Computed values

the aqueous cleavage of the Ge-Si bond of GeH(OH)2-SiH3 (a cluster model of SiGe) by F⁻ with NH4⁺ (3 further explicit waters, etchant at 1 mol/L, its parts already together, associative path) was studied in ωB97M-V/SMD//B3LYP-D4 (remark: this method missed its lab check; ωB97M-V's barriers for Ge and SiGe are far above those from measured etch rates), where its Gibbs energy barrier at 25 °C (largest rise from the reactants or any minimum reached first) equals 137.4 kJ/mol and its log10 of the Eyring rate per bond in s⁻¹ (25 °C, 1 mol/L of preassociated etchant) equals -11.3.

HF attack on a MoO<sub>2</sub>(OH)-OMoO<sub>2</sub>OH cluster representing MoO<sub>3</sub> with Mo–O bond rupture in aqueous medium (plus 3 explicit H2O, etchant conc. 1 M, route beginning with attachment of the incoming group to the metal) was studied in ωB97M-V/SMD//B3LYP-D4 (remark: this method missed its lab check; the metal has fewer neighbors than in many solids, so may react far more easily than its film; the metal may hold too few waters; ωB97M-V's barriers on metals are below measured ones; forms with a further bridge, which can be much lower, were left out), where its Gibbs energy barrier at 25 °C (largest rise from the reactants or any minimum reached first) equals 37.8 kJ/mol and its log10 of the Eyring rate per bond in s⁻¹ (25 °C, 1 mol/L of etchant) equals 6.2.

Within ωB97M-V/SMD//B3LYP-D4, the aqueous cleavage of the Si-O bond of SiF3-OAl(OH)3⁻ (a cluster model of a silicate of Al) by H3PO4 (3 further explicit waters, etchant at 1 mol/L, associative path) (remark: this method missed its lab check; the metal has fewer neighbors than in many solids, so may react far more easily than its film; the metal may hold too few waters; forms with a further bridge, which can be much lower, were left out) is found to have a Gibbs energy barrier at 25 °C (largest rise from the reactants or any minimum reached first) of 38.1 kJ/mol and a log10 of the Eyring rate per bond in s⁻¹ (25 °C, 1 mol/L of etchant) of 6.1.

Within PBE0-D3(BJ)/SMD//B3LYP-D4, the aqueous cleavage of the Si-O bond of Si(OH)3-OB(OH)3⁻ (a cluster model of borosilicate glass) by HF with H3PO4 (microsolvated by 3 additional H2O, c(preassociated etchant) = 1 mol/L, associative path) (remark: this method missed its lab check) is found to have a Gibbs energy barrier at 25 °C (largest rise from the reactants or any minimum reached first) of 62.0 kJ/mol and a log10 of the Eyring rate per bond in s⁻¹ (25 °C, 1 mol/L of preassociated etchant) of 1.9.

Within PBE0-D3(BJ)/SMD//B3LYP-D4, the aqueous cleavage of the Si-Br bond of Si(SiH3)3-Br (a cluster model of silicon after a halogen's etch) by F⁻ (2 further explicit waters, etchant at 1 mol/L, associative path) (remark: this method missed its lab check; rough, as its top isn't a saddle) is found to have a Gibbs energy barrier at 25 °C (largest rise from the reactants or any minimum reached first) of 32.8 kJ/mol and a log10 of the Eyring rate per bond in s⁻¹ (25 °C, 1 mol/L of etchant) of 7.1.

H<sub>3</sub>PO<sub>4</sub> attack on an Y(OH)<sub>2</sub>(H<sub>2</sub>O)-OY(OH)<sub>2</sub>(H<sub>2</sub>O) cluster representing Y<sub>2</sub>O<sub>3</sub> with Y–O bond rupture in aqueous medium (plus 3 explicit H2O, etchant conc. 1 M, route beginning with attachment of the incoming group to the metal) was studied in r2SCAN-D4/SMD//B3LYP-D4 (remark: this method missed its lab check; the metal has fewer neighbors than in many solids, so may react far more easily than its film; the metal may hold too few waters; ωB97M-V's barriers on metals are below measured ones; forms with a further bridge, which can be much lower, were left out), where its Gibbs energy barrier at 25 °C (largest rise from the reactants or any minimum reached first, even off the path) equals 47.3 kJ/mol.

Within PBE0-D3(BJ)/SMD//B3LYP-D4, the aqueous cleavage of the Si-N bond of Si(NH2)2(OH)-N(SiH3)2 (a cluster model of silicon nitride) by two HF (3 further explicit waters, etchant at 1 mol/L, its parts already together, an alternative to the lowest path found, associative path) (remark: this method missed its lab check; the vibrations don't confirm a saddle; ωB97M-V's Si-N barriers are far below those from measured etch rates) is found to have a Gibbs energy barrier at 25 °C (largest rise from the reactants or any minimum reached first) of 80.1 kJ/mol.

the aqueous cleavage of the Si-O bond of Si(CH3)(OH)2-OSi(OH)3 (a cluster model of a low-k organosilicate) by F⁻ with NH4⁺ (3 further explicit waters, etchant at 1 mol/L, its parts already together, associative path) was studied in ωB97M-V/SMD//B3LYP-D4 (remark: this method missed its lab check), where its Gibbs energy barrier at 25 °C (largest rise from the reactants or any minimum reached first) equals 58.3 kJ/mol and its log10 of the Eyring rate per bond in s⁻¹ (25 °C, 1 mol/L of preassociated etchant) equals 2.6.